Computed values

We ran HSE on a Hg-on-Cd antisite defect (Hg_Cd) in ordered Mg0.5Hg0.25Cd0.25Se (I-42m, tetragonal) (remark: further charges may be stable) and found that its (0/2+) level relative to the valence band maximum is 0.10 eV and its (0/2+) level's depth below the conduction band minimum is 1.88 eV.

When the (100) surface of Zn2Si2AsP3 (C2) (ending in half a plane of AsP over ZnSi, from the bulk band edges) is calculated with HSE, the ionisation energy is 6.00 eV.